vacant O site near the interface of orthorhombic-phase Hf$_{0.5}$Zr$_{0.5}$O$_2$(100) on amorphous SiO$_2$, within orthorhombic-phase Hf$_{0.5}$Zr$_{0.5}$O$_2$ at a distance of 0.7 Å from interface 1; hybrid DFT (HSE06) (remark: one site in one model; shallow levels aren't counted); q$_{stable}$ at E$_F$ = E$_{VBM}$ of orthorhombic Hf$_{0.5}$Zr$_{0.5}$O$_2$ 2 e; stable charge state with the Fermi level at the CBM of orthorhombic Hf$_{0.5}$Zr$_{0.5}$O$_2$ 0.00 e